compound  case  functional  remark  segregation energy from a substitutional site in bulk Si (negative if bound) [eV]
Au substituting for Si at the Σ5 (310)[001] symmetric tilt grain boundary in diamond-cubic Si  substituting for Si 0.4 Å from the boundary plane, charge 0, one solute atom per 0.94 nm²  DFT (r2SCAN)  not checked against measurements  -0.35